Within PBEsol on HSE06 geometries, a tantalum substitutional on hafnium adjacent to a strontium substitutional on hafnium in monoclinic HfO2 (charge -2, spin 1/2, about C1 symmetry, nucleus: Sr with 7 O at 2.28 to 2.47 Å, part of the defect, 3.32 Å from the atom with the most spin) is found to have a ⁸⁷Sr quadrupolar coupling constant CQ of 39.4 MHz and a site spin magnetisation (Voronoi-cell integration) of 0.001 electrons.